orthorhombic PrRu₂B₂ (111) surface (Fddd, orthorhombic) by RPBE (remark: on (111), nearest to B and Ru) → RPBE activation energy for N$_2$ dissociation from the gas phase 0.68 eV, ΔE‡(N$_2$* dissociation, RPBE) 1.54 eV, RPBE transition-state energy for N$_2$ dissociation 0.68 eV, RPBE energy of N$_2$ fragments coadsorbed on neighboring sites -0.39 eV
(100)-oriented A15 Mo$_3$Os surface (No. 223) by RPBE (remark: on the Mo2Os side of (100), next to Mo and Os) → RPBE activation energy for N$_2$ dissociation from the gas phase 0.03 eV